The (100) surface of cesium nickel bromide Cs2NiBr5 (I4mm) (d_slab = 18.8 Å) was studied in HISS, where its E_vac − E_CBM equals 6.12 eV.
a (0001)-oriented hexagonal close-packed barium surface (d_slab = 7.1 Å) was studied in LDA, where its workfunction equals 2.60 eV. Measurements on Ba (bcc, Im-3m) find a work function of 2.5 eV (photoelectric).